* Sc3Co4P4 [Immm]: DFT (PBEsol) heat of formation -1.20 eV per atom